Computed values

Mo3S2Se3Te [Cm, No. 8], 2D slab, 2L | r2SCAN+D3(BJ)-ATM+SOC (remark: doubtful) | ionization potential: 4.34 eV
AuNbS3 [Cmcm, No. 63], neutral interstitial S, supercell size: 30 atoms | DFT-r2SCAN | density of electronic states g(E) within roughly 0.4 eV on either side of the Fermi level: 0.207 states/eV per atom